CuPtCo4 (space group Pmm2); EAM (force field) (remark: without LO-TO splitting); top zone-centre optical mode: 298 cm⁻¹
C4H6N4O4 (space group R-3); MACE-MPA-0+D3(BJ) (machine-learned potential) (remark: doubtful: it relaxed to a cell whose proportions differ from the given one's by over 8%; without LO-TO splitting); top zone-centre optical mode: 3336 cm⁻¹
MoWS3Se, sheet, -2% uniaxial strain in its plane, at right angles to a shortest lattice vector; GFN1-xTB (tight binding) (remark: without LO-TO splitting); top zone-centre optical mode: 423 cm⁻¹
HfOS (space group P213), +3% uniaxial strain along [001]; DFT (r2SCAN) (remark: without LO-TO splitting); top zone-centre optical mode: 598 cm⁻¹
Mg3BN3 (magnesium boronitride) (space group P4/mmm), +1.5% biaxial strain in the (100) plane; DFT (r2SCAN) (remark: without LO-TO splitting); top zone-centre optical mode: 1753 cm⁻¹
Mn6HgTe7 (space group I-4m2); MACE-MPA-0 (machine-learned potential) (remark: without LO-TO splitting); top zone-centre optical mode: 174 cm⁻¹
Sn7Ge2Si5 (space group R3m); PET-OMAD-S (machine-learned potential) (remark: without LO-TO splitting); top zone-centre optical mode: 434 cm⁻¹
Sn2Zn3Se5 (space group I4/mmm); PET-OMat-S (machine-learned potential) (remark: without LO-TO splitting); top zone-centre optical mode: 175 cm⁻¹
Al6Ru2Nb (space group Fmmm); PET-OMat-S (machine-learned potential) (remark: without LO-TO splitting); top zone-centre optical mode: 381 cm⁻¹
Ga4MoVTa (space group I-4m2); PET-OMAD-S (machine-learned potential) (remark: without LO-TO splitting); top zone-centre optical mode: 313 cm⁻¹
Zn2TlKP2 (space group P-3m1); DFT (PBEsol) (remark: without LO-TO splitting); top zone-centre optical mode: 339 cm⁻¹
MnPtAu2 (space group P4/mmm); DFT (r2SCAN) (remark: not the ground state; without LO-TO splitting); top zone-centre optical mode: 184 cm⁻¹
AlB2-type CrB2 (space group P6/mmm), +1.5% biaxial strain in the (0001) plane; BEEF-vdW (remark: doubtful; without LO-TO splitting); top zone-centre optical mode: 867 cm⁻¹
In3MgLa4 (space group R-3m); PET-OMat-S (machine-learned potential) (remark: without LO-TO splitting); top zone-centre optical mode: 175 cm⁻¹
Mo4Se3 (space group R-3m); PET-OMAD-S (machine-learned potential) (remark: without LO-TO splitting); top zone-centre optical mode: 292 cm⁻¹
RuWV6 (space group P4/mmm); SevenNet-0 (machine-learned potential) (remark: without LO-TO splitting); top zone-centre optical mode: 244 cm⁻¹